DFT results

| Crystal | Space group | Case | Theory | Remark | ω_max(Γ) [cm-1] |
|---|---|---|---|---|---|
| GaAl3As3Sb | P3m1 | under biaxial strain of -1.2% in the (0001) plane | PET-MAD-S 1.6 (machine-learned potential) | without LO-TO splitting | 379 |
| MgAl2SnO6 | R3 | - | rigid-ion Morse (force field) | without LO-TO splitting | 833 |
| TiMo2S5Se | P3m1 | - | rVV10 | without LO-TO splitting | 428 |
| FrLiHgS2 | I-4m2 | - | PET-MAD-S 1.6+D3(BJ) (machine-learned potential) | without LO-TO splitting | 292 |